Calculated properties

- O vacancy near the SiO2/Si3N4 interface, 5.2 Å from interface 2 in a-SiO2, coordinated by 2 Si: r²SCAN (remark: one site in one model; one charge is only metastable; the same calculation in HSE06 missed its lab check) transition level above valence band of amorphous Si3N4 (+1/0) -0.74 eV